compound	space group	case	method	density of states within about 0.4 eV of the Fermi level [states/eV per atom]	spin polarisation near the Fermi level [%]	largest spin moment on one atom [μB]
Co4B3	C2/c	at 5 GPa	DFT (r2SCAN)	0.760	-52.70	1.022